Task: estimate the HSE06 result for the indium tin tantalum oxide In2SnTa2O6 (C2/m, no. 12).
Answer: mass density 7.34 g/cc and ΔE vs. competing phases 98 meV atom⁻¹

Task: estimate the r²SCAN+U result for the strontium iron oxide SrFe2O4 (P2_1, no. 4).
Answer: mass density 4.20 g/cc and ΔE vs. competing phases 8 meV atom⁻¹

Q: What does r2SCAN give for Ru6Ag7Ge2Si3 (P4/mmm, no. 123)?
A: The mass density is 10.00 g/cc, the ΔE vs. competing phases is 70 meV atom⁻¹, the cohesive energy (E_coh) is 4.63 eV per atom and the DOS at the Fermi level is 0.36 per eV per atom.

Q: What does r2SCAN give for half-Heusler TiPtSn?
A: The mass density is 10.13 g/cc, the ΔE vs. competing phases is -257 meV atom⁻¹ and the cohesive energy (E_coh) is 5.45 eV per atom.